Simulation summary

We ran r2SCAN meta-GGA on one I atom captured by the Al monovacancy in cubic ruthenium monoaluminide (space group Pm-3m, No. 221) (I next to 8 Ru and 6 Al) (remark: not checked against measurements; the lowest interstitial has a host atom off its site, which may take a high barrier to reach; the small cell strains the interstitial, raising its energy; the lone vacancy reconstructs, with one Ru atom moved from its own site to a site of Al) and found that its binding energy of interstitial I to the vacancy (positive if they attract, without zero-point energy) is 8.76 eV and its binding energy of interstitial I to the vacancy (positive if they attract, with zero-point energy) is 8.76 eV.